Computed values

## Cl_O in amorphous In-Zn oxide (In:Zn = 1:5), site: O, original coordination: 3 In (2.04, 2.08, 2.13 Å), Fermi level: CBM, reference states: ½Cl2 and ½O2
DD-PBE0 results
remark: a learned potential made the glass; not checked against measurements; one site in one model
defect formation energy, q = +1: 1.31 eV

## CH3O adsorbed on Mo(110) precovered with 8.9 Cl per nm², 1.12 nm² cell
rev-vdW-DF2 results
remark: this method missed its lab check on clean surfaces; the layer rearranges into a higher form than its reference, and a lower one may exist
E_form (ref. CH4(g), H2O(g), H2(g)): 0.41 eV
change in adsorbate binding energy from the clean surface (positive = weakened, negative = strengthened): 0.94 eV

## F-precovered Ru(0001) (11.8 F per nm²) with adsorbed CH3CHOH, periodic surface cell of 1.02 square nanometres
RPBE//rev-vdW-DF2 results
remark: the same calculation in rev-vdW-DF2 missed its lab check on clean surfaces; includes a transfer of charge that depends on the cell, and is probably overstated
E_form (ref. CH4(g), H2O(g), H2(g)): 1.32 eV

## CHC* on Si-precovered Ni-terminated δ-Ni2Si(100) (cell axes ordered b < a < c, 15.3 Si per nm²), periodic surface cell of 1.05 square nanometres
optB88-vdW//rev-vdW-DF2 results
remark: the same calculation in rev-vdW-DF2 missed its lab check on clean surfaces
formation energy referenced to gas-phase CH4 and H2: 2.86 eV
change in adsorbate binding energy from the clean surface (positive = weakened, negative = strengthened): -0.38 eV

## Hf on Zn's site near the interface of amorphous HfO2 on amorphous InGaZn4O7, 0.2 Å into the amorphous HfO2 from interface 1, at a site bonded to 4 O, Fermi level at the VBM of amorphous InGaZn4O7, against hcp Hf and hcp Zn
HSE results
remark: one site in one model; a hybrid's energy for a metal is a doubtful reference; not checked against measurements
formation energy (q = +2): -10.14 eV

## H interstitial in amorphous In-Si-O (In:Si = 5:1), averaged over sites, E_F = CBM, ½H2 reference
HSE results
remark: a learned potential made the glass; not checked against measurements; some of its traps are shallow in r2SCAN, and may ionise in a larger cell
defect formation energy, q = -1: 0.45 eV

## CCCC adsorbate on a Sc/Si-terminated ScSi(010) slab (bulk axes c < a < b)
rev-vdW-DF2 results
remark: this method missed its lab check
formation energy referenced to gas-phase CH4 and H2: 6.75 eV

## NH2NH on the methylcyclopentadienyl-modified Rh(111) slab (initial MeCp surface density 1.9 per nm²), periodic surface cell of 1.57 square nanometres
RPBE//rev-vdW-DF2 results
remark: the same calculation in rev-vdW-DF2 missed its lab check on clean surfaces
formation energy referenced to gas-phase NH3 and H2: 1.98 eV

## an O vacancy near the interface of amorphous Y2O3 on amorphous SiO2, 5.6 Å into the amorphous SiO2 from interface 1, at a site bonded to 2 Si, Fermi level at the VBM of amorphous Y2O3, against O2 molecules
HSE results
remark: one site in one model; not checked against measurements
formation energy (q = 0): 5.11 eV

## OH adsorbed on Ir(211) precovered with 1.8 CH2CHCH2 per nm², 1.09 nm² cell
rev-vdW-DF2 results
remark: this method missed its lab check on clean surfaces
formation energy referenced to gas-phase H2O and H2: -0.56 eV
change in adsorbate binding energy from the clean surface (positive = weakened, negative = strengthened): 0.12 eV

## SiHCl2/Si-terminated NiSi2(111) with an Ni precoverage of 15.6 nm⁻², periodic surface cell of 1.15 square nanometres
optB88-vdW//rev-vdW-DF2 results
remark: the same calculation in rev-vdW-DF2 missed its lab check on clean surfaces
E_form (ref. HCl(g), SiH4(g), H2(g)): -3.13 eV
change in adsorbate binding energy from the clean surface (positive = weakened, negative = strengthened): -0.59 eV

## V_N defect in the interface region of Si3N4 on GaN(1-100), 1.6 Å into the GaN from interface 2, at a site bonded to 4 Ga, Fermi level at the VBM of GaN, against N2 molecules
r²SCAN results
remark: one site in one model; not checked against measurements
formation energy (q = +1): 1.52 eV
formation energy (q = 0): 3.76 eV
formation energy (q = -1): 6.13 eV
formation energy (q = -2): 9.58 eV

## SiBr3 on the Mo/Si-terminated (110) surface of tetragonal MoSi2
rev-vdW-DF2 results
remark: this method missed its lab check
E_form (ref. HBr(g), SiH4(g), H2(g)): -4.49 eV

## cyclo-CH2CH2CH2CHCHCH adsorption structure on RuAl(110) with Al/Ru surface termination
rev-vdW-DF2 results
remark: this method missed its lab check
formation energy referenced to gas-phase CH4 and H2: 4.15 eV

## O vacancy near the interface of a-Al2O3 on In2O3(001) in the bixbyite (Ia-3) structure, 5.1 Å into the amorphous Al2O3 from interface 2, at a site bonded to 3 Al, Fermi level at the VBM of bixbyite In2O3, against O2 molecules
HSE results
remark: one site in one model; not checked against measurements
formation energy (q = +1): 3.10 eV
formation energy (q = 0): 6.79 eV

## SiH3 adsorbed on Si-terminated TaSi2(10-12) with 11.8 × 10¹⁴ atoms/cm² of predeposited Si, periodic surface cell of 1.53 square nanometres
rev-vdW-DF2 results
remark: this method missed its lab check on clean surfaces
formation energy referenced to gas-phase SiH4 and H2: -0.83 eV
change in adsorbate binding energy from the clean surface (positive = weakened, negative = strengthened): 0.06 eV

## interstitial hydrogen near the interfaces of SiO2 with the two polar faces of 4H-SiC (model 3), 2.4 Å into the amorphous SiO2 from interface 2, the C face, (000-1), of 4H-SiC against SiO2, bonded to 1 O at charge +1, bonded to 1 O at charge -1, Fermi level at the VBM of 4H-SiC, against H2 molecules
r²SCAN results
remark: one site in one model; its depth differs with its charge; not checked against measurements
formation energy (q = +1): -0.46 eV

## SiH3SiH2SiH2* on iPr-amd-precovered Si-terminated CoSi2(111) (1.3 iPr-amd per nm²), 1.49 nm² cell, iPr-amd: N,N'-diisopropylacetamidinate
RPBE//rev-vdW-DF2 results
remark: the same calculation in rev-vdW-DF2 missed its lab check on clean surfaces
formation energy referenced to gas-phase SiH4 and H2: 1.12 eV

## H_ad on the Si-terminated Mo3Si(110) slab already carrying 8.9 F adatoms per nm², periodic surface cell of 1.35 square nanometres
rev-vdW-DF2 results
remark: this method missed its lab check on clean surfaces; the surface itself rearranges
E_f [reference species: H2(g)]: -0.28 eV
change in adsorbate binding energy from the clean surface (positive = weakened, negative = strengthened): -0.19 eV

## Al(Me-amd) adsorbed on Cu(111), Me-amd: N,N'-dimethylacetamidinate
RPBE//rev-vdW-DF2 results
remark: the same calculation in rev-vdW-DF2 missed its lab check
reaction energy to form it from solid aluminum and gaseous CH4, NH3 and H2: 4.10 eV

## interstitial O near the interface of Al2SiO5 on GaN(0001), 5.4 Å into the GaN from interface 2, the N face, (000-1), of GaN against Al2SiO5, bonded to 4 Ga at charge +2, bonded to 3 Ga at charge -2, Fermi level at the VBM of GaN, against O2 molecules
HISS results
remark: one site in one model; includes a wider rearrangement of the stack; the defect moves or rebonds away from this site; not checked against measurements
formation energy (q = +2): -2.15 eV
formation energy (q = +1): -0.31 eV

## an Al vacancy near the interface of pseudomorphic Al0.25Ga0.75N on GaN(0001), 3.5 Å into the Al0.25Ga0.75N from interface 2, the N face, (000-1), of GaN against Al0.25Ga0.75N, at a site bonded to 4 N, Fermi level at the VBM of GaN, against fcc Al
HISS results
remark: one site in one model; a hybrid's energy for a metal is a doubtful reference; not checked against measurements
formation energy (q = 0): 10.09 eV
formation energy (q = -1): 11.72 eV
formation energy (q = -2): 13.90 eV
formation energy (q = -3): 16.53 eV

## Al(CH3)2Cl2 adsorbed on Al-terminated D023-ZrAl3(110)
r2SCAN+rVV10//rev-vdW-DF2 results
remark: the same calculation in rev-vdW-DF2 missed its lab check
reaction energy to form it from solid aluminum and gaseous CH4, HCl and H2: -2.82 eV

## H adatom on Ni/Si-terminated NiSi(111) with 2.6 PF3 per nm² preadsorbed, periodic surface cell of 1.16 square nanometres
optB88-vdW//rev-vdW-DF2 results
remark: the same calculation in rev-vdW-DF2 missed its lab check on clean surfaces
E_f [reference species: H2(g)]: -0.76 eV
change in adsorbate binding energy from the clean surface (positive = weakened, negative = strengthened): -0.15 eV

## F interstitial in amorphous InGaZnO4, site where it relaxes to a fluoride ion in the -1 charge state, F coordinated to Ga (1.94 Å) and Zn (2.00 Å), Fermi level at the CBM, relative to ½F2
DD-PBE0 results
remark: a learned potential made the glass; not checked against measurements; one site in one model; includes a lasting rearrangement of the glass
defect formation energy, q = -1: -3.63 eV

## vacant Si site near the interface between a pseudomorphic Si0.5Ge0.5 layer and its Si(001) substrate, depth 2.1 Å in Si0.5Ge0.5 from interface 1, site bonded to 1 Ge and 3 Si, E_F at VBM of Si0.5Ge0.5, relative to Si
r²SCAN results
remark: one site in one model; not checked against measurements
formation energy (q = 0): 3.14 eV
formation energy (q = -1): 3.29 eV
formation energy (q = -2): 3.74 eV

## H_O (one H on an O site) in amorphous In-Ga-Sn oxide with In:Ga:Sn = 1:1:1, mean over sites, E_F = E_CBM, vs. ½O2 and ½H2
HSE results
remark: a learned potential made the glass; not checked against measurements; some of its traps are shallow in r2SCAN, and may ionise in a larger cell; at some sites another trap is over 1 eV lower
defect formation energy, q = -1: 4.77 eV

## AlCl4 adsorbed on Al/Cu-terminated θ-CuAl2(101)
rev-vdW-DF2 results
remark: this method missed its lab check; some starts fell apart, so it may be short-lived
formation energy, ΔE_form, using solid Al, HCl gas and H2 gas as references: -5.56 eV

## silicon vacancy (V_Si) in the vicinity of the Si(001)-Si4O5N2 interface, 0.6 Å into the Si from interface 2, at a site bonded to 2 O + 2 Si, Fermi level at the VBM of Si, against Si
r²SCAN results
remark: one site in one model; includes a wider rearrangement of the stack; its rebonding leaves an atom further out short of a bond; not checked against measurements
formation energy (q = +2): 3.92 eV